[r²SCAN-L] Pd (palladium), +1.6% strain along [111], no Poisson relaxation: bulk resistivity × MFP, basal plane = 4.360 10⁻¹⁶ Ω m², out-of-plane (c-axis) ρλ product = 5.063 10⁻¹⁶ Ω m², strain energy per atom = 1.882 meV atom⁻¹, uniaxial tensile stress (negative in compression) = 3.615 GPa
[HISS] B2Al2NAsP2 (C2, No. 5): harmonic mean of the directional hole effective masses = 0.349 mₑ, E_mix (ref. B2Al2NP3 and B2Al2NAs3, both C2) = -19.50 meV atom⁻¹
[HSE06+BSE] Kr (krypton) (P6_3/mmc, No. 194), under 2 GPa pressure: lowest direct exciton binding energy = 1.199 eV, energy of the first bright exciton = 7.651 eV, BSE refractive index at 589 nm = 1.615 [observed: Kr (solid, Fm-3m) at ambient pressure: exciton binding energy = 1.5 eV (single crystal, n=1 Frenkel exciton), refractive index = 1.367 (at 589 nm, 67 K)]
[DFT-r2SCAN] Sc2Si2Se7 (C2/m, No. 12): harmonic mean of the directional hole effective masses = 0.540 mₑ
[GW (G0W0 from PBE)] ScZnGaO4 (Imma): theoretical Eg = 4.36 eV
[PET-MAD-S 1.6 (machine-learned potential)] Ni3Sn (I4/mmm, No. 139), biaxial ε∥ = -3%, (110) plane: strain energy per atom = 19.36 meV atom⁻¹, average in-plane normal stress (+ tensile, − compressive) = -8.098 GPa
[AM05] CaMg2Sb2O8 (P-3, No. 147): theoretical Eg = 2.22 eV
[HSE12s] FeB-type hafnium monosilicide: theoretical Eg = 0.00 eV
[DFT-r2SCAN] LiInO2 (lithium indium oxide) (R-3m, No. 166): cell length a = 3.179 Å, c-axis length = 14.93 Å, density = 5.863 g/cm3, mean NN distance = 2.205 Å
[DFT (LDA)] RaP2O6 (P-31m, No. 162) (remark: doubtful): harmonic mean of the directional hole effective masses = 2.861 mₑ
[DFT-PBEsol] Y2CN2O2 (P-3m1, No. 164), under +4.5% shear between [11-20] and [1-100]: strain energy per atom = 4.174 meV atom⁻¹, shearing stress (τ) = 2.168 GPa
[HISS] CoB (Pnma), +1.6% biaxial strain in the (001) plane, other dimensions held: theoretical Eg = 0.00 eV [observed: unstrained CoB (Pnma): band gap = 0 eV (a metal, no gap)]